1. N at the Σ5 symmetric tilt GB in bcc W with boundary plane (210) and tilt axis [001], with 1.11 solute atoms per square nanometre: r²SCAN (remark: this method missed its lab check) segregation energy from its most stable site in bulk W (negative if bound) (most stable site) -2.95 eV